Calculated properties

When hexagonal InGd2 (space group P6_3/mmc) is calculated with DFT-HSE06 (remark: without LO-TO splitting), the highest Γ-point phonon frequency is 137 cm^-1.